Simulation summary

Formula & Symmetry & Case & Functional & Result & observed \\
\hline
BeMnSb & R3m & - & r2SCAN meta-GGA & largest atomic moment 3.93 μB; magnetisation 0.00 T; size of the spin polarisation at Fermi level 0.0 %; lead of parallel spins over the best other order -42 meV per magnetic atom & - \\
Fe$_{2}$MgO$_{6}$Si & P$\bar{1}$ & - & DFT (PBE) & energy of formation -1.99 eV per atom & - \\
Ag$_{2}$Au$_{8}$Cs$_{7}$Rb$_{3}$ & P4/mmm & spin polarization neglected & r2SCAN meta-GGA & density 6.45 g/cm³; cohesive energy 2.26 eV/atom; states at Fermi level 0.03 per eV per atom & - \\
Ce$_{2}$Pt$_{3}$Si$_{5}$ & Ibam & - & r2SCAN meta-GGA & net moment 0.00 μB per atom & - \\
Sr2Sn & Pnma & - & HSE06 hybrid DFT & energy of formation -0.69 eV per atom & - \\
Cl$_{2}$H$_{6}$N$_{2}$Sr & C2/m & - & diffusion Monte Carlo on cohesion (with LDA's fixed nodes) & cohesive energy by diffusion Monte Carlo 3.58 eV per atom & - \\
CuSiZr & Pnma & - & r2SCAN meta-GGA & net moment 0.00 μB per atom & - \\
LaNaO$_{4}$V & P4/nmm & - & r2SCANh & computed least direct gap 2.34 eV; density 5.17 g/cm³ & - \\
PbEuTe2 & P4/mmm & - & r2SCAN+rVV10 & volume 34.6 Å³ per atom & - \\
half-Heusler lanthanum platinum bismuthide & - & - & r2SCAN meta-GGA & density 10.80 g/cm³; energy above competing phases -72 meV/atom; cohesive energy 5.13 eV/atom; states at Fermi level 0.006 per eV per atom & - \\
Cd1 Cu1 Te3 Y1 & R3m & - & HSE06 hybrid DFT & computed least direct gap 1.94 eV & - \\
high-pressure clinoenstatite (magnesium metasilicate) & - & - & r2SCAN meta-GGA & shear modulus 84.1 GPa; Young's modulus 205 GPa & MgSiO3 (perovskite): shear modulus = 177 GPa (single crystal, aggregate average, Brillouin spectroscopy); MgSiO3 (phase not stated): Young's modulus = 90 GPa (ceramic) \\
HLuSe & P6$_{3}$/mmc & - & HSEsol & energy of formation -1.55 eV per atom & - \\
I-Cu2WS4 & I-42m & - & r2SCAN+rVV10 & computed least direct gap 1.94 eV & - \\
CCoTa$_{2}$ & P6$_{3}$/mmc & spin polarization neglected & r2SCAN meta-GGA & energy of formation -0.25 eV per atom & - \\
InLi$_{3}$Si$_{2}$Zn & P6$_{3}$mc & - & HSE06 hybrid DFT & computed least direct gap 1.08 eV & - \\
AuRb$_{2}$Sb & Cmcm & - & r2SCAN+rVV10 & bulk modulus 19 GPa & - \\
manganese metavanadate & C2/m & - & r2SCAN+U & density 2.46 g/cm³ & - \\
AgClI$_{2}$K$_{4}$ & R$\bar{3}$m & - & r2SCAN+rVV10 & net moment 0.00 μB per atom & - \\
LiCuO & I4/mmm & - & DFT (PBE) & density 4.10 g/cm³; cohesive energy 3.95 eV/atom & - \\
CdF$_{6}$Pd & R$\bar{3}$ & - & HSE06 hybrid DFT & computed least direct gap 4.08 eV & - \\
Li2CrF4 & I-4 & - & r2SCAN+U & energy of formation -2.84 eV per atom & - \\
Zr2NS & P-3m1 & - & r2SCAN+rVV10 & energy of formation -1.77 eV per atom & - \\
As$_{2}$F$_{7}$Li & Imm2 & - & r2SCAN+rVV10 & computed band gap 5.68 eV & - \\